Crystal	Space group	System	Theory	Remark	Result
isolated Na atom on free-standing monolayer 1H-MoS$_2$ stretched biaxially by 6%, with two closest-spaced S vacancies on opposite faces	-	at its landing site	r²SCAN+rVV10	-	Bader charge of Na 0.89 e; Hirshfeld spin population of Na, N↑ − N↓ 0.01 μ_B; total magnetic moment 1 μ_B; minimum Na–S distance 3.06 Å; minimum Na–Mo distance 3.29 Å
excess Na atom in non-crystalline Ni$_{55}$W$_{45}$	-	inserted into the largest voids, then relaxed, average over sites	r2SCAN	a learned potential made the glass	q$_{Bader}$(Na) at the lowest-barrier saddle point 0.73 e; Bader volume of Na at the saddle point of the lowest-barrier hop 6.5 Å³; Na magnetic moment at the saddle point of the easiest hop 0 μ_B; shortest interatomic distance to Na at the saddle point of the minimum-barrier jump 2.36 Å
rhenium (Re)	#194	Na at a substitutional site ($\mathrm{Na_{Re}}$)	r2SCAN	-	Bader charge on Na 0.72 e; magnetic moment on the Na atom 0 μ_B; defect relaxation volume 2.2 Å³; minimum Na-Re distance 2.78 Å
rhodium aluminide (RhAl)	#221	substitutional Na impurity at the Rh site ($\mathrm{Na_{Rh}}$)	r2SCAN	-	Bader charge on Na 0.72 e; magnetic moment on the Na atom 0 μ_B; defect relaxation volume 6.2 Å³; minimum Na-Al distance 2.64 Å; minimum Na-Rh distance 2.99 Å